DFT results

Q: What does ωB97M-V//ωB97X-D3(BJ) give for gas-phase InH2⁺ production via e⁻ + InH2(PH3) → InH2⁺ + PH3 + 2e⁻ (remark: not checked against measurements)?
A: The thermodynamic energy threshold E_thr at 0 K is 6.95 eV.

Task: estimate the ωB97M-V//ωB97X-D3(BJ) result for the gas-phase dissociative ionization e⁻ + InMe3(thf) → InMe3⁺ + THF + 2 e⁻ (thf: tetrahydrofuran) (remark: not checked against measurements).
Answer: thermodynamic energy threshold E_thr at 0 K 8.67 eV

Q: What does PBE0-D3(BJ)//ωB97X-D3(BJ) give for the gas-phase dissociative electron attachment e⁻ + V(NEtMe) → V + NEtMe⁻ (remark: not checked against measurements; a ground state's spin is unsure)?
A: The thermodynamic energy threshold E_thr at 0 K is 2.78 eV.

Task: estimate the PBE0-D3(BJ)//ωB97X-D3(BJ) result for the gas-phase dissociative ionization e⁻ + BuPO3H2 → nBu + PO(OH)2⁺ + 2 e⁻ (parent molecule: butylphosphonic acid) (remark: not checked against measurements).
Answer: thermodynamic energy threshold E_thr at 0 K 11.93 eV